Calculations on GeSi₉ [R3m] (ε = +2% along [11̄00], all other strain components zero) with GFN1-xTB (tight binding) yield a hole effective mass (harmonic mean over directions) of 0.297 m_e.
Calculations on rhombohedral GeTe (uniaxial strain ε = +1.5% along [112̄0]) with PBE0@PBE yield a calculated Eg of 1.07 eV. Measurements on unstrained GeTe (R3m) find an optical gap of 0.8 eV (crystalline, approximate absorption edge, probably Burstein-shifted above the true gap).
With rev-vdW-DF2, we obtain for PtSSe [P3̄m1] (P3̄m1-type order, 12% pairs of dissimilar atoms) a calculated Eg of 0.00 eV.
Calculations on PbSrTi₂O₆ [P4/mmm] with PBEsol yield a calculated lowest direct bandgap of 1.558 eV.
Calculations on Sc₃Y₂Al₃N₈ [Cm] ((010) in-plane biaxial strain of -0.8%) with PBE yield a cell volume per atom of 11.5 Å³ per atom.
With PBE, we obtain for TiTaCAl [R3m] (ε = +3% along [112̄0], all other strain components zero) an average nearest-neighbor distance of 2.325 Å, a minimum first-shell distance around C of 2.108 Å and a longest C–neighbour distance in the first coordination sphere of 2.203 Å.
With PBE+D3(BJ), we obtain for LiTi3Se6 [P-3m1] a cell parameter a of 3.514 Å, a c-axis lattice parameter of 18.11 Å, a mass density of 5.355 g cm⁻³, an average nearest-neighbor distance of 2.554 Å, a minimum first-shell distance around Ti of 2.531 Å and a longest Ti–neighbour distance in the first coordination sphere of 2.585 Å.
With PBE, we obtain for Sc₅Al₂N₇ [R3̄m] (uniaxial strain ε = -1% along [0001]) a cell parameter a of 3.124 Å, a c-axis lattice parameter of 52.62 Å, a mass density of 4.221 g cm⁻³, an average nearest-neighbor distance of 2.182 Å, a minimum first-shell distance around Sc of 2.225 Å and a longest Sc–neighbour distance in the first coordination sphere of 2.228 Å.
With PBEsol, we obtain for ScGa3Al4N8 [Pm] an E_f of -1.18 eV atom⁻¹.
With PBE, we obtain for Al₂PAs [P4̄m2] ((001) in-plane biaxial strain of -1.2%) a lowest q = 0 optical phonon frequency ν_opt (minus sign if imaginary) of 118.4 cm-1 and an orientationally averaged electronic relative permittivity εr,∞ of 8.800.
Calculations on TaNbN₂ [P6̄m2] ((0001) in-plane biaxial strain of +1.5%) with PBE yield a DOS within ~0.2 eV of EF of 0.209 states/eV per atom, a Fermi-surface average of vF of 4.628 10⁵ m/s, an energy difference ΔE with respect to the unstrained lattice of 10.79 meV atom⁻¹ and an average in-plane stress (tensile positive) of 10.47 GPa.
Calculations on WMoO6 [P4cc] with AM05 yield a calculated lowest direct bandgap of 0.655 eV.
With LDA, we obtain for CdZn₄Te₅ [I4̄m2] ((001) in-plane biaxial strain of +1%) an energy difference ΔE with respect to the unstrained lattice of 1.052 meV atom⁻¹ and an average in-plane stress (tensile positive) of 0.570 GPa.
Calculations on Hf2ZrSiO8 [C222] (on the lattice of Hf2ZrTiO8) with HSE03 yield a calculated Eg of 5.26 eV.
Calculations on Pd3CoSe2Te2 [P3m1] with MACE-MPA-0 (machine-learned potential) yield an E_f of -0.26 eV atom⁻¹.
With SevenNet-0 (machine-learned potential), we obtain for Al₂AsSb [R3m] (uniaxial strain ε = +1% along [112̄0]) an energy difference ΔE with respect to the unstrained lattice of 0.462 meV atom⁻¹ and a σ_uniaxial (tensile > 0) of 0.560 GPa.
Calculations on Sn₂FeNbO₆ [Pmm2] (uniaxial strain ε = -1.6% along [010]) with rev-vdW-DF2 yield a cell volume per atom of 13.8 Å³ per atom.
With MACE-MPA-0 (machine-learned potential), we obtain for Si3GeN4SeO [P1] an E_f of -1.03 eV atom⁻¹.
Calculations on RbAlO₂ [Fd3̄m] ((001) in-plane biaxial strain of +2.4%) with PET-OMAD-S (machine-learned potential) yield an energy difference ΔE with respect to the unstrained lattice of 4.467 meV atom⁻¹ and an average in-plane stress (tensile positive) of 1.772 GPa.
Calculations on orthorhombic La₂Ti₂O₇ [Cmc2₁] ((010) in-plane biaxial strain of -1.5%) with HSEsol yield a calculated Eg of 4.30 eV. When unstrained La2Ti2O7 (monoclinic perovskite, P21) is measured, the band gap is 3.8 eV.
Calculations on NiSi [Pmmn] with PBEsol (remark: doubtful: it includes the strain energy of another functional's geometry) yield an E − E(P213) of -45.97 meV atom⁻¹.
With MACE-MPA-0+D3(BJ) (machine-learned potential), we obtain for GaAl6P7 [Cm] (-3% biaxial strain in the (010) plane) a cell volume per atom of 19.5 Å³ per atom.
With PBE, we obtain for Ag₆ZnIn [P4/mmm] (uniaxial strain ε = -0.8% along [100]) a c-axis lattice parameter of 8.319 Å, a mass density of 9.535 g cm⁻³, an average nearest-neighbor distance of 2.889 Å, a minimum first-shell distance around In of 2.943 Å, a longest In–neighbour distance in the first coordination sphere of 3.010 Å and an average transverse strain of 0.338 %.
Calculations on a sheet of Ga₂TeSe (uniaxial strain εxx = +4.5%, x ∥ shortest lattice vector) with PET-OMat-S+D3(BJ) (machine-learned potential) yield a lowest q = 0 optical phonon frequency ν_opt (minus sign if imaginary) of 45.01 cm-1.